According to PBE0-D3(BJ)//ωB97X-D3(BJ), the bimolecular gas-phase exchange SiH(OCH3)3 + SiH4 → SiH2(OCH3)2 + SiH3OCH3 (remark: not checked against measurements) has a reaction enthalpy at 298 K of 35.5 kJ/mol.
At the r2SCAN-D4//ωB97X-D3(BJ) level, the gas-phase protolysis MoCp2Cl2 + HI → MoCpCl2I + CpH (remark: the same calculation in ωB97M-V missed its lab check on transition metals' reaction enthalpies) shows a reaction enthalpy at 298 K of 13.4 kJ/mol.
According to PW6B95-D3(BJ)//ωB97X-D3(BJ), gas-phase ligand exchange between ScBr3 and Al(N(CH3)2)3 to form Sc(N(CH3)2)Br2 and Al(N(CH3)2)2Br (remark: not checked against measurements) has a reaction enthalpy at 298 K of -3.1 kJ/mol.
At the r2SCAN-D4//ωB97X-D3(BJ) level, the gas-phase ligand exchange Ta(CH3)F4 + Al(CH3)3 → Ta(CH3)2F3 + Al(CH3)2F (remark: not checked against measurements) shows a reaction enthalpy at 298 K of -17.6 kJ/mol.